Computed values

Task: estimate the DFT-LDA result for an atomically thin sheet of Tl2ClI (in-plane ε_xx = ε_yy = +6%) (remark: without LO-TO splitting).
Answer: highest-frequency Γ mode without LO–TO splitting 173 cm-1

Q: What does PET-OMat-S (machine-learned potential) give for HfZrTi2Mo8 [P3m1, #156] (remark: without LO-TO splitting)?
A: The highest-frequency Γ mode without LO–TO splitting is 325 cm-1.

Q: What does rev-vdW-DF2 give for NaPO3 [R3m] (remark: without LO-TO splitting)?
A: The highest-frequency Γ mode without LO–TO splitting is 1208 cm-1.

Q: What does GGA-PBEsol give for an atomically thin sheet of WSSe (in-plane ε_xx = ε_yy = +1.5%) (remark: without LO-TO splitting)?
A: The highest-frequency Γ mode without LO–TO splitting is 413 cm-1.